Relaxed structures from a DFT study of these cases:
- a Ga vacancy with added 2 H near the interface of Si3N4 on the polar faces of Al0.25Ga0.75N
- a Ga vacancy near the interface of Si3N4 on the polar faces of Al0.25Ga0.75N

They can include metastable forms and reference structures, such as a clean host or a free molecule. Learned potentials proposed many of the starting structures, and made any amorphous part.

A periodic cell (Al20Ga54H23N146Si50, net moment 1 μB), relaxed in HSE06:
293
Lattice="11.4786 0 0 -0.4415 11.4701 0 -0.3003 -0.2072 23.7841" pbc="T T T"
H 7.286 10.323 0.019
N 10.198 1.204 0.474
N 0.039 6.632 0.533
N 9.174 4.411 0.678
N 6.991 1.982 0.798
N 3.832 2.716 0.835
N 0.751 3.524 0.837
N 6.09 5.027 0.767
N 2.123 8.9 0.843
N 10.562 9.683 0.825
N 4.304 11.078 0.771
N 8.304 7.372 0.915
N 5.241 8.04 0.91
N 1.636 0.417 0.956
N 3.1 5.804 0.957
N 7.469 10.423 1.005
Ga 8.741 2.501 1.246
Ga 10.139 7.858 1.332
Al 9.25 10.97 1.318
Ga 6.537 0.278 1.424
Ga 3.362 0.895 1.436
Al 0.405 1.68 1.355
Ga 5.687 3.192 1.401
Ga 10.951 4.872 1.396
Ga 7.834 5.574 1.444
Ga 1.789 7.05 1.372
Al 0.838 10.189 1.422
Ga 2.579 4.096 1.461
Al 4.762 6.268 1.455
Ga 6.985 8.63 1.537
Ga 3.901 9.329 1.492
N 9.224 10.936 3.234
N 0.356 1.756 3.27
N 8.789 2.516 3.253
N 10.962 4.843 3.307
N 10.101 7.837 3.288
N 0.861 10.073 3.329
N 6.522 0.207 3.37
N 3.493 0.954 3.382
N 5.66 3.319 3.359
N 2.574 4.052 3.406
N 7.824 5.543 3.364
N 4.825 6.326 3.374
N 1.734 7.108 3.364
N 6.944 8.611 3.442
N 3.899 9.32 3.416
Ga 1.685 0.447 3.91
Ga 10.096 1.243 3.936
Ga 6.997 2.012 3.931
Al 3.04 5.826 3.922
Ga 10.544 9.64 3.927
Ga 3.902 2.753 3.991
Ga 0.8 3.52 3.967
Ga 9.202 4.287 3.955
Al 6.088 5.054 3.977
Ga -0.033 6.605 3.993
Ga 8.328 7.34 3.975
Al 5.216 8.075 4.013
Al 2.142 8.847 3.989
Ga 7.445 10.43 3.96
Ga 4.342 11.141 4.035
N 3 5.836 5.849
N 1.693 0.459 5.885
N 10.094 1.226 5.889
N 6.987 1.955 5.905
N 3.894 2.744 5.934
N 0.773 3.534 5.923
N 9.252 4.297 5.905
N 6.105 5.037 5.861
N -0.023 6.549 5.929
N 8.324 7.357 5.899
N 5.191 8.123 5.893
N 2.171 8.842 5.888
N 10.534 9.646 5.877
N 7.41 10.451 5.909
N 4.364 11.125 5.987
Al 6.543 0.209 6.531
Ga 8.762 2.498 6.517
Ga 5.668 3.256 6.535
Ga 2.566 4.046 6.522
Al 10.985 4.801 6.529
Ga 7.873 5.56 6.504
Ga 4.773 6.313 6.516
Al 1.72 7.086 6.489
Ga 6.977 8.637 6.504
Al 3.897 9.356 6.522
Ga 0.835 10.135 6.502
Ga 9.201 10.909 6.497
Ga 3.449 0.96 6.564
Ga 0.382 1.729 6.557
Ga 10.108 7.859 6.565
N 6.522 0.217 8.44
N 11.001 4.768 8.425
N 7.812 5.535 8.436
N 1.731 7.088 8.383
N 10.087 7.852 8.443
N 3.935 9.321 8.417
N 3.414 0.991 8.532
N 0.412 1.679 8.537
N 8.762 2.486 8.464
N 5.626 3.275 8.495
N 2.609 3.996 8.485
N 4.822 6.305 8.478
N 6.942 8.62 8.451
N 0.94 10.188 8.478
N 9.125 10.952 8.45
H 0.05 9.781 8.771
H 9.727 10.186 8.755
Ga 9.201 4.312 9.021
Ga -0.07 6.631 9.002
Ga 8.353 7.363 8.992
Al 5.231 8.075 9.027
Ga 10.091 1.228 9.127
Ga 6.98 1.998 9.093
Al 3.895 2.751 9.102
Ga 0.839 3.508 9.13
Al 6.104 5.026 9.051
Ga 3.015 5.805 9.09
Ga 2.188 8.825 9.121
Ga 7.38 10.396 9.1
Ga 4.305 11.129 9.067
Al 1.714 0.453 9.183
N 6.128 5.001 10.95
N -0.009 6.647 10.943
N 8.34 7.387 10.915
N 5.214 8.083 10.919
N 3.9 2.764 11.005
N 9.199 4.316 10.953
N 2.964 5.843 11.042
N 4.266 11.046 11.013
N 1.68 0.437 11.103
N 10.064 1.284 11.069
N 7.038 1.983 11.068
N 0.819 3.49 11.134
N 2.176 8.819 11.095
N 7.436 10.419 11.068
Ga 10.974 4.871 11.516
Ga 10.096 7.881 11.547
Ga 6.46 0.174 11.603
Al 8.785 2.589 11.579
Ga 5.668 3.233 11.629
Ga 7.864 5.625 11.573
Ga 4.783 6.27 11.56
Ga 6.987 8.595 11.563
Al 3.935 9.261 11.606
Ga 3.478 0.97 11.705
Al 0.351 1.704 11.659
Al 1.67 7.078 11.678
N 10.554 9.784 11.72
Ga 2.602 4.059 11.784
Ga 9.081 11.077 11.877
Ga 1.006 10.138 11.979
H 0.237 1.506 13.237
H 3.692 1.123 13.291
N 6.096 0.051 13.44
N 8.941 2.955 13.388
N 10.804 5.21 13.451
N 8.087 5.781 13.493
N 5.014 6.107 13.46
N 9.992 7.812 13.469
N 6.978 8.285 13.453
N 1.396 7.178 13.554
N 4.067 8.688 13.563
N 5.566 3.149 13.738
N 2.948 4.288 13.663
N 9.008 0.031 13.851
H 6.537 3.403 13.948
H -0.01 4.546 13.875
Si 9.16 4.578 13.926
N 1.631 9.853 13.868
Si 8.393 7.424 14.001
Si 5.494 7.616 14.047
H 4.271 9.621 13.953
Si -0.209 6.851 14.111
Si 4.548 4.661 14.221
H 0.453 2.656 14.31
Si 2.402 8.347 14.335
H 9.311 11.008 14.396
Si 5.601 1.376 14.471
Si 6.942 11.223 14.517
Si 8.831 1.758 14.595
N 0.557 3.398 15.011
Si 2.176 3.915 15.13
Si 0.914 10.617 15.143
N 7.252 1.418 15.176
N 1.529 0.819 15.396
N 10.684 10.66 15.543
N 9.209 4.326 15.594
N 3.373 2.755 15.713
N 8.468 7.876 15.708
N 4.658 0.487 15.783
N 10.102 1.852 15.78
N 5.692 7.665 15.759
N 6.581 10.194 15.799
N -0.389 6.803 15.864
Si 10.623 3.472 16.029
N 4.697 4.849 15.953
N 2.813 8.049 16.023
Si -0.096 0.82 16.148
Si 3.027 1.197 16.157
H 9.038 5.112 16.204
N 1.942 5.265 16.256
Si 7.036 8.604 16.293
Si 9.804 7.595 16.749
Si 4.38 7.939 16.759
N 1.287 10.032 16.774
Si 5.264 10.88 16.791
H 6.411 2.072 16.935
Si 4.532 3.361 16.851
Si 0.488 5.764 17.008
Si 3.434 5.41 17.061
Si -0.366 10.21 17.166
N 4.243 9.585 17.388
N 11.066 4.229 17.47
Si 2.512 9.166 17.462
N 5.685 2.375 17.59
H 6.811 6.062 17.697
N 2.59 1.373 17.798
N 10.295 8.925 17.794
N -0.147 0.326 17.869
N 9.4 6.443 17.942
N 6.841 0.135 18.04
N 4.055 6.713 17.96
N 7.081 8.781 18.009
N 3.491 4.021 18.066
H 2.033 0.636 18.201
N 0.602 6.76 18.441
H 8.734 2.158 18.554
Si 7.931 6.005 18.651
Si 7.365 10.373 18.736
Si 2.673 2.746 18.805
Si 10.061 3.903 18.91
Si 5.9 1.295 19.018
N 9.651 2.222 18.984
N 8.355 4.442 19.202
Si 10.567 6.525 19.228
N 2.112 8.851 19.195
Si 10.362 0.697 19.285
N 8.974 10.684 19.358
Si 10.104 9.307 19.494
Si 6.5 8.136 19.572
Si 4.272 6.288 19.679
N 4.978 -0.053 19.815
N 1.3 3.041 19.831
Si 1.6 7.273 19.794
N 10.932 4.992 19.933
N 3.817 2.305 19.984
N 5.422 4.916 20.034
N 2.561 5.87 20.131
N 7.497 6.871 20.101
N 4.894 7.936 20.126
N 6.398 2.497 20.231
N 9.894 7.783 20.172
N 6.637 9.764 20.173
Si 7.104 4.068 20.299
N 2.138 0.328 20.363
N -0.027 9.898 20.441
Si 1.718 10.071 20.43
Si 1.124 4.668 20.473
Si 4.895 3.377 20.62
Si 3.77 0.742 20.658
Si 4.783 9.751 20.656
Si 1.128 1.608 20.91
N 10.989 0.942 21.003
H -0.384 10.712 20.956
Si 8.69 7.381 21.322
N 0.693 7.369 21.403
H 0.147 8.228 21.353
N 3.14 9.897 21.522
Si 7.262 10.099 21.771
N 8.373 0.283 22.021
N 7.346 4.332 22.037
N 0.77 4.834 22.185
N 9.542 6.035 22.213
N 8.199 8.749 22.175
H 7.568 0.831 22.342
N 4.067 0.948 22.335
N 4.506 3.65 22.273
N 5.531 10.158 22.256
Si 9.81 1.26 22.383
N 1.667 2.303 22.398
N 10.107 3.039 22.384
H 5.463 6.144 22.399
Si -0.171 6.243 22.497
Si 8.956 4.41 22.691
Si 5.762 4.755 22.799
Si 4.051 10.835 22.808
Si 3.421 2.418 22.899
Si 0.367 3.354 22.899
H 1.891 8.682 23.607
H 10.214 9.459 23.587
H 7.951 7.322 23.69
H 4.967 7.88 23.675

A periodic cell (Al20Ga54H23N146Si50, charge -1), relaxed in HSE06:
293
Lattice="11.4786 0 0 -0.4415 11.4701 0 -0.3003 -0.2072 23.7841" pbc="T T T"
H 7.284 10.329 0.011
N 10.198 1.202 0.469
N 0.04 6.63 0.528
N 9.174 4.408 0.671
N 6.991 1.981 0.79
N 3.832 2.715 0.828
N 0.752 3.521 0.831
N 6.09 5.026 0.759
N 2.123 8.9 0.835
N 10.563 9.682 0.818
N 4.305 11.076 0.766
N 1.636 0.415 0.946
N 3.102 5.804 0.943
N 8.304 7.371 0.907
N 5.241 8.04 0.901
N 7.469 10.424 0.997
Ga 8.742 2.499 1.243
Ga 10.14 7.858 1.327
Al 9.251 10.969 1.314
Ga 6.537 0.278 1.421
Ga 3.362 0.893 1.433
Al 0.406 1.678 1.353
Ga 5.688 3.191 1.396
Ga 10.951 4.87 1.39
Ga 7.834 5.573 1.437
Al 4.762 6.267 1.449
Ga 1.791 7.049 1.367
Al 0.839 10.189 1.417
Ga 2.58 4.096 1.455
Ga 6.985 8.631 1.529
Ga 3.901 9.328 1.489
N 8.79 2.517 3.247
N 9.225 10.937 3.227
N 0.358 1.756 3.264
N 10.963 4.843 3.297
N 10.102 7.838 3.279
N 0.863 10.074 3.321
N 6.523 0.208 3.364
N 3.493 0.955 3.376
N 5.661 3.321 3.351
N 2.575 4.055 3.399
N 7.824 5.543 3.354
N 4.825 6.327 3.366
N 1.737 7.11 3.354
N 6.943 8.613 3.432
N 3.899 9.321 3.41
Ga 1.686 0.446 3.914
Ga 10.097 1.243 3.936
Ga 6.998 2.014 3.931
Al 3.041 5.829 3.923
Ga 10.545 9.641 3.926
Ga 3.903 2.755 3.989
Ga 0.801 3.521 3.966
Ga 9.203 4.289 3.953
Al 6.089 5.056 3.974
Ga -0.031 6.605 3.986
Ga 8.326 7.34 3.967
Al 5.216 8.077 4.01
Al 2.142 8.849 3.989
Ga 7.446 10.431 3.959
Ga 4.342 11.142 4.033
N 3.001 5.84 5.844
N 1.695 0.459 5.881
N 10.096 1.228 5.883
N 6.988 1.958 5.898
N 3.895 2.748 5.927
N 0.774 3.538 5.916
N 9.253 4.302 5.897
N 6.106 5.041 5.855
N -0.018 6.548 5.914
N 8.32 7.358 5.883
N 5.191 8.127 5.885
N 2.17 8.846 5.884
N 10.535 9.646 5.869
N 7.412 10.453 5.903
N 4.365 11.128 5.98
Al 6.545 0.212 6.531
Ga 8.765 2.502 6.517
Ga 5.669 3.261 6.537
Ga 2.567 4.05 6.525
Al 10.987 4.807 6.532
Ga 7.875 5.566 6.508
Ga 4.774 6.319 6.519
Al 1.718 7.09 6.492
Ga 6.979 8.637 6.506
Al 3.898 9.36 6.524
Ga 0.831 10.135 6.517
Ga 9.206 10.908 6.504
Ga 3.451 0.963 6.566
Ga 0.384 1.732 6.559
Ga 10.105 7.852 6.554
N 6.524 0.223 8.432
N 11.003 4.774 8.421
N 7.812 5.542 8.434
N 1.729 7.094 8.379
N 10.079 7.829 8.412
N 6.944 8.623 8.445
N 3.939 9.328 8.413
N 9.125 10.968 8.444
N 3.423 1.003 8.526
N 0.419 1.689 8.526
N 8.761 2.498 8.454
N 5.629 3.283 8.491
N 2.612 4.004 8.482
N 4.822 6.314 8.475
N 0.952 10.205 8.48
H 0.069 9.833 8.837
H 9.735 10.231 8.803
Ga 9.202 4.321 9.025
Ga -0.076 6.647 9.02
Ga 8.362 7.373 9.012
Al 5.234 8.084 9.034
Ga 10.096 1.243 9.128
Ga 6.984 2.003 9.095
Al 3.899 2.76 9.106
Ga 0.839 3.519 9.133
Al 6.107 5.035 9.054
Ga 3.012 5.815 9.093
Ga 2.189 8.831 9.128
Ga 7.384 10.4 9.099
Ga 4.308 11.136 9.071
Al 1.723 0.47 9.193
N 6.131 5.012 10.947
N 8.354 7.399 10.929
N 5.215 8.094 10.922
N 3.909 2.778 11.005
N 9.196 4.321 10.953
N 2.964 5.853 11.041
N -0.018 6.666 10.951
N 4.275 11.056 11.012
N 1.708 0.481 11.103
N 10.071 1.315 11.056
N 7.04 1.989 11.064
N 0.82 3.511 11.127
N 2.182 8.825 11.089
N 7.441 10.424 11.052
Ga 10.967 4.896 11.514
N 10.58 9.823 11.455
Ga 6.481 0.172 11.601
Al 8.791 2.587 11.582
Ga 5.676 3.244 11.627
Ga 7.875 5.642 11.575
Ga 4.784 6.28 11.557
Ga 10.12 7.996 11.582
Ga 6.999 8.603 11.567
Al 3.927 9.272 11.612
Ga 3.488 0.979 11.708
Al 0.356 1.721 11.651
Al 1.66 7.091 11.676
Ga 2.6 4.069 11.779
Ga 9.18 11.018 11.76
Ga 0.908 10.136 11.893
H 0.242 1.543 13.232
H 3.765 1.151 13.299
N 6.093 0.025 13.432
N 8.934 2.944 13.393
N 10.799 5.187 13.452
N 8.061 5.755 13.5
N 5.003 6.104 13.459
N 9.98 7.772 13.501
N 6.979 8.271 13.458
N 1.391 7.162 13.557
N 4.064 8.682 13.566
N 5.568 3.148 13.731
N 2.946 4.276 13.663
N 8.998 0.033 13.842
H -0.018 4.516 13.862
Si 9.15 4.564 13.925
N 1.625 9.846 13.852
H 6.538 3.399 13.95
Si 8.396 7.396 14.002
Si 5.49 7.611 14.042
H 4.266 9.616 13.955
Si -0.222 6.833 14.108
Si 4.548 4.653 14.213
H 0.45 2.65 14.31
Si 2.387 8.348 14.323
Si 5.586 1.357 14.445
H 9.304 10.993 14.355
Si 6.946 11.211 14.505
Si 8.825 1.73 14.581
N 0.558 3.383 15.022
Si 2.174 3.905 15.127
Si 0.91 10.603 15.124
N 7.235 1.407 15.166
N 1.523 0.808 15.39
N 10.682 10.649 15.541
N 9.208 4.322 15.597
N 3.37 2.743 15.712
N 8.458 7.85 15.718
N 4.65 0.472 15.778
N 10.092 1.842 15.781
N 5.686 7.653 15.758
N 6.579 10.183 15.795
N 4.698 4.837 15.95
N -0.386 6.785 15.872
Si 10.616 3.461 16.027
N 2.807 8.041 16.022
Si -0.102 0.809 16.133
Si 3.021 1.182 16.149
H 9.05 5.117 16.199
N 1.944 5.251 16.261
Si 7.032 8.591 16.286
Si 9.805 7.582 16.743
Si 4.532 3.347 16.843
Si 4.374 7.931 16.752
N 1.288 10.033 16.772
Si 5.261 10.868 16.777
H 6.399 2.049 16.916
Si 0.488 5.752 17.006
Si 3.439 5.398 17.057
Si -0.364 10.203 17.157
N 4.243 9.576 17.389
N 11.064 4.216 17.472
Si 2.51 9.16 17.451
N 5.686 2.362 17.581
H 6.809 6.055 17.698
N 2.587 1.362 17.795
N 10.3 8.915 17.792
N -0.149 0.318 17.866
N 9.401 6.436 17.946
N 6.843 0.125 18.035
N 4.056 6.703 17.958
N 7.079 8.772 18.006
N 3.497 4.011 18.066
H 2.013 0.633 18.187
N 0.604 6.746 18.445
H 8.755 2.145 18.502
Si 7.931 5.998 18.648
Si 7.365 10.363 18.729
Si 2.671 2.737 18.797
Si 10.061 3.894 18.906
Si 5.907 1.284 19.007
N 9.645 2.213 18.986
N 8.353 4.434 19.199
Si 10.567 6.517 19.227
N 2.112 8.843 19.192
Si 10.361 0.687 19.276
N 8.973 10.674 19.357
Si 10.107 9.299 19.486
Si 6.499 8.129 19.566
Si 4.272 6.282 19.673
N 4.979 -0.057 19.812
N 1.296 3.034 19.825
Si 1.602 7.266 19.79
N 10.928 4.982 19.935
N 3.805 2.303 19.988
N 5.423 4.91 20.032
N 2.562 5.862 20.131
N 7.496 6.865 20.1
N 4.894 7.929 20.125
N 6.393 2.489 20.224
N 9.897 7.778 20.172
N 6.636 9.757 20.169
Si 7.102 4.059 20.292
N 2.137 0.32 20.362
N -0.027 9.891 20.439
Si 1.718 10.064 20.423
Si 1.122 4.661 20.467
Si 4.892 3.371 20.612
Si 4.783 9.745 20.65
Si 3.769 0.738 20.653
Si 1.127 1.602 20.904
N 10.988 0.936 20.999
H -0.384 10.704 20.953
Si 8.69 7.376 21.317
N 0.695 7.364 21.403
H 0.149 8.223 21.351
N 3.141 9.892 21.519
Si 7.262 10.093 21.764
N 8.374 0.277 22.018
N 7.346 4.324 22.031
N 0.77 4.829 22.181
N 9.541 6.03 22.21
N 8.198 8.744 22.172
H 7.57 0.823 22.344
N 4.067 0.943 22.33
N 4.508 3.645 22.268
N 5.532 10.153 22.252
Si 9.812 1.255 22.376
N 1.667 2.299 22.392
N 10.107 3.034 22.379
H 5.465 6.139 22.391
Si -0.171 6.238 22.492
Si 8.956 4.405 22.685
Si 5.762 4.749 22.791
Si 4.052 10.831 22.802
Si 3.42 2.414 22.892
Si 0.367 3.349 22.893
H 1.892 8.682 23.599
H 10.215 9.458 23.58
H 7.952 7.324 23.682
H 4.965 7.88 23.666

A periodic cell (Al20Ga54H23N146Si50, charge +1), relaxed in HSE06:
293
Lattice="11.4786 0 0 -0.4415 11.4701 0 -0.3003 -0.2072 23.7841" pbc="T T T"
H 7.29 10.293 0.021
N 10.197 1.202 0.472
N 0.037 6.629 0.534
N 9.173 4.41 0.679
N 6.991 1.973 0.799
N 3.834 2.711 0.837
N 0.752 3.522 0.836
N 6.093 5.021 0.776
N 2.121 8.89 0.848
N 10.56 9.673 0.83
N 4.304 11.073 0.767
N 8.304 7.362 0.922
N 5.242 8.032 0.917
N 1.635 0.407 0.958
N 3.098 5.794 0.969
N 7.468 10.41 1.007
Ga 8.741 2.493 1.242
Ga 10.138 7.849 1.337
Al 9.249 10.961 1.318
Ga 6.537 0.266 1.421
Ga 3.362 0.887 1.433
Al 0.405 1.673 1.351
Ga 5.688 3.182 1.402
Ga 10.951 4.866 1.399
Ga 1.785 7.039 1.376
Al 0.835 10.18 1.424
Ga 2.578 4.083 1.465
Ga 7.835 5.565 1.454
Al 4.761 6.258 1.46
Ga 6.986 8.618 1.546
Ga 3.9 9.323 1.488
N 9.221 10.916 3.24
N 0.351 1.737 3.269
N 8.786 2.494 3.254
N 10.96 4.824 3.315
N 10.097 7.816 3.298
N 0.854 10.054 3.334
N 6.518 0.187 3.371
N 3.488 0.934 3.383
N 5.657 3.296 3.363
N 2.571 4.028 3.412
N 7.823 5.525 3.378
N 4.822 6.305 3.38
N 1.726 7.087 3.374
N 3.896 9.302 3.416
N 6.944 8.589 3.455
Ga 1.68 0.429 3.906
Ga 10.093 1.223 3.936
Ga 6.995 1.991 3.932
Al 3.036 5.802 3.917
Ga 10.538 9.617 3.931
Ga 3.9 2.729 3.993
Ga 0.798 3.495 3.967
Ga 9.199 4.26 3.954
Al 6.083 5.029 3.976
Ga -0.04 6.585 4.002
Ga 8.329 7.319 3.988
Al 5.209 8.054 4.011
Al 2.138 8.827 3.984
Ga 7.441 10.413 3.958
Ga 4.337 11.121 4.034
N 2.995 5.798 5.849
N 1.684 0.428 5.889
N 10.089 1.194 5.894
N 6.983 1.924 5.915
N 3.887 2.708 5.942
N 0.77 3.494 5.927
N 9.246 4.255 5.909
N 6.097 5 5.862
N 8.325 7.326 5.926
N 5.181 8.092 5.894
N 2.165 8.812 5.886
N 10.524 9.611 5.892
N 7.402 10.425 5.912
N -0.035 6.519 5.953
N 4.355 11.097 5.993
Al 6.533 0.181 6.533
Ga 8.758 2.456 6.527
Ga 5.659 3.22 6.538
Ga 2.56 4.009 6.521
Al 10.979 4.754 6.519
Ga 7.864 5.513 6.489
Ga 4.768 6.278 6.506
Al 1.723 7.054 6.476
Ga 6.963 8.614 6.49
Al 3.887 9.329 6.517
Ga 0.831 10.104 6.492
Ga 9.192 10.881 6.495
Ga 3.436 0.924 6.571
Ga 0.372 1.69 6.567
Ga 10.106 7.837 6.593
N 6.511 0.18 8.45
N 10.997 4.7 8.417
N 7.801 5.469 8.426
N 1.741 7.045 8.372
N 6.921 8.591 8.442
N 3.917 9.287 8.417
N 8.762 2.431 8.487
N 5.611 3.226 8.507
N 2.598 3.948 8.492
N 4.82 6.262 8.473
N 10.081 7.797 8.513
N 0.917 10.133 8.472
N 9.117 10.904 8.454
N 3.384 0.937 8.552
N 0.395 1.621 8.561
H 0.026 9.717 8.748
H 9.716 10.132 8.747
Ga -0.038 6.537 8.946
Ga 8.293 7.297 8.93
Ga 9.197 4.258 9.018
Al 6.091 4.975 9.05
Al 5.209 8.037 9.008
Ga 6.972 1.959 9.103
Al 3.877 2.696 9.109
Ga 0.836 3.444 9.137
Ga 3.02 5.755 9.079
Ga 2.173 8.788 9.111
Ga 7.372 10.366 9.098
Ga 4.292 11.092 9.071
Al 1.683 0.382 9.204
Ga 10.08 1.161 9.165
N 0.027 6.57 10.899
N 8.28 7.337 10.859
N 5.187 8.047 10.9
N 3.876 2.696 11.016
N 9.207 4.274 10.956
N 6.124 4.957 10.958
N 2.971 5.794 11.034
N 4.258 11.009 11.023
N 1.601 0.305 11.142
N 10.05 1.159 11.131
N 7.036 1.953 11.082
N 2.15 8.782 11.094
N 7.435 10.384 11.077
N 0.811 3.422 11.154
Ga 10.079 7.777 11.199
Ga 10.984 4.814 11.516
Ga 6.949 8.572 11.512
Ga 6.449 0.151 11.616
Al 8.785 2.543 11.604
Ga 5.647 3.186 11.63
Ga 7.86 5.587 11.559
Ga 4.783 6.238 11.556
Al 3.917 9.231 11.593
Ga 3.434 0.895 11.726
Al 0.331 1.631 11.698
Al 1.695 7.037 11.654
Ga 2.603 4.011 11.788
Ga 9.043 10.961 12.013
Ga 0.963 10.012 12.087
N 10.413 9.351 12.292
H 3.604 1.073 13.3
H 0.226 1.49 13.281
N 10.071 8.107 13.276
N 8.944 3.028 13.399
N 10.821 5.334 13.431
N 6.966 8.366 13.413
N 6.097 0.101 13.457
N 8.213 5.938 13.452
N 5.059 6.124 13.454
N 1.445 7.225 13.524
N 4.088 8.708 13.555
N 5.558 3.166 13.736
N 2.959 4.326 13.652
N 9.004 0.07 13.903
H 6.535 3.408 13.931
H 0.025 4.706 13.897
Si 9.195 4.667 13.925
Si 8.409 7.591 13.927
H 4.307 9.647 13.924
N 1.656 9.865 13.916
Si 5.512 7.643 14.039
Si -0.153 6.975 14.052
Si 4.557 4.687 14.221
H 0.443 2.718 14.27
Si 2.449 8.377 14.351
Si 5.601 1.419 14.495
H 9.306 11.068 14.474
Si 6.935 11.282 14.543
Si 8.829 1.826 14.615
N 0.55 3.468 14.963
Si 2.179 3.954 15.116
N 7.252 1.478 15.192
Si 0.936 10.657 15.171
N 1.535 0.863 15.401
N 9.222 4.394 15.582
N 8.517 8.007 15.633
N 10.702 10.696 15.553
N 3.373 2.795 15.707
N 5.723 7.701 15.749
N 4.658 0.525 15.794
N 10.115 1.903 15.779
N -0.384 6.906 15.798
N 6.573 10.241 15.803
N 4.699 4.885 15.949
Si 10.634 3.525 16.009
N 2.839 8.073 16.026
Si -0.089 0.862 16.154
Si 3.031 1.239 16.164
H 9.069 5.171 16.212
N 1.945 5.315 16.229
Si 7.055 8.661 16.279
Si 9.815 7.675 16.722
Si 4.409 7.967 16.762
N 1.31 10.073 16.793
Si 5.263 10.917 16.806
H 6.419 2.125 16.945
Si 4.53 3.399 16.854
Si 0.49 5.827 16.972
Si 3.432 5.448 17.054
Si -0.344 10.258 17.184
N 11.077 4.288 17.442
N 4.259 9.61 17.392
Si 2.53 9.191 17.475
N 5.682 2.415 17.592
H 6.816 6.094 17.669
N 2.596 1.413 17.801
N 10.305 8.973 17.793
N -0.135 0.374 17.872
N 9.402 6.495 17.889
N 6.845 0.172 18.04
N 4.069 6.743 17.955
N 7.108 8.813 17.993
N 3.48 4.061 18.058
H 2.064 0.666 18.217
N 0.604 6.812 18.405
H 8.721 2.206 18.612
Si 7.938 6.042 18.621
Si 7.374 10.411 18.733
Si 2.677 2.782 18.81
Si 10.072 3.943 18.892
Si 5.901 1.331 19.021
N 9.667 2.266 18.971
N 8.364 4.483 19.18
Si 10.569 6.567 19.193
N 2.12 8.875 19.196
Si 10.368 0.737 19.287
N 8.981 10.724 19.352
Si 10.105 9.342 19.498
Si 6.51 8.164 19.561
Si 4.278 6.315 19.677
N 4.983 -0.026 19.808
N 1.301 3.068 19.829
Si 1.599 7.3 19.786
N 10.943 5.037 19.907
N 3.829 2.333 19.979
N 5.423 4.944 20.031
N 2.559 5.898 20.115
N 7.504 6.894 20.078
N 4.904 7.963 20.114
N 6.413 2.533 20.224
N 9.892 7.808 20.152
N 6.645 9.79 20.161
Si 7.11 4.112 20.288
N 2.144 0.352 20.355
N -0.022 9.924 20.44
Si 1.725 10.096 20.432
Si 1.126 4.696 20.468
Si 4.906 3.403 20.624
Si 4.789 9.774 20.65
Si 3.776 0.768 20.655
Si 1.133 1.631 20.909
N 10.995 0.965 21
H -0.376 10.74 20.954
Si 8.694 7.397 21.311
H 0.144 8.247 21.349
N 0.689 7.387 21.394
N 3.146 9.916 21.516
Si 7.266 10.119 21.765
N 8.376 0.301 22.015
N 7.35 4.359 22.03
N 0.767 4.849 22.177
N 9.543 6.051 22.205
N 8.202 8.766 22.163
N 5.537 10.176 22.248
H 7.572 0.846 22.343
N 4.073 0.962 22.332
N 4.513 3.664 22.277
Si 9.813 1.273 22.383
N 1.674 2.32 22.396
N 10.111 3.053 22.384
H 5.463 6.156 22.415
Si -0.173 6.256 22.492
Si 8.959 4.423 22.691
Si 5.768 4.765 22.807
Si 4.055 10.847 22.803
Si 3.426 2.429 22.901
Si 0.37 3.367 22.897
H 1.886 8.67 23.612
H 10.21 9.447 23.592
H 7.951 7.302 23.695
H 4.972 7.866 23.682
